α-Al2O3(0001) (initially bare) modified by replacing O with 2 F, 0.7 nm⁻², recoil ejection of AlF from the surface, simulated at 0 K in a 1.37 nm² cell, one trajectory: AlF (2 Al-O and 1 Al-F bonds to the surface, Al 1.63 Å below the highest atom) kicked as a whole along the outward normal with 15.34 eV by r²SCAN molecular dynamics -> maximum attractive force on the departing AlF 8.67 eV/Å, AlF displacement along the outward normal at peak force 1.02 Å, ejection angle from the surface normal as the AlF clears the surface 26 °, E_trans,∥(AlF) on clearing the surface 0.25 eV, rotation-vibration kinetic energy of the AlF fragment as it breaks free of the surface 0.03 eV, substrate kinetic energy as AlF escapes from the surface 1.47 eV